HSE06 run on Mg2Au3PaO6 (space group No. 193) finished: theoretical Eg (direct) = 2.99 eV
r2SCAN run on Tl2MgBr4 (space group No. 139) finished: ΔEf = -1.3 eV per atom
PBEsol run on ScNi3Ru3P4 (space group Pm) finished: ΔEf = -0.8 eV per atom
LDA run on OsIr2B2 (space group No. 139) finished: ρ = 18.18 g/cm³, density of states at the Fermi energy = 0.55 per eV per atom